Pb₂O₃(100)/AlInP₂(112) [zincblende (110)] stack by r2SCAN+rVV10 => work of separation 1.16 J/m², shortest distance across 1.77 Å, interface dipole -1.11 eV
C in place of Ge or Si at the interface of Si0.5Ge0.5 on Si(001), 1.69×10¹⁴ per cm² by r2SCAN (remark: the alloy is an ordered stand-in) => energy relative to the main interface site (in place of Si, in the interior of Si) 0.05 eV, energy relative to the main interface site (in place of Si, in the sixth atomic layer of Si) 0.04 eV, energy relative to the main interface site (in place of Si, in the third atomic layer of Si) 0.00 eV, energy relative to the main interface site (in place of Si, in the second atomic layer of Si) 0.00 eV, energy relative to the main interface site (in place of Si, in the first atomic layer of Si) 0.12 eV, energy relative to the main interface site (in place of Si, in the first atomic layer of Si0.5Ge0.5) 0.08 eV